Computed values

CsCl-type CoSi (Pm-3m), Pd substituting for Co, 1 in 16 by DFT (PBEsol) => density of states within about 0.4 eV of the Fermi energy 0.701 states/eV per atom, spin polarisation in the vicinity of the Fermi level -31.26 %, max. atomic spin moment m_s 0.550 μB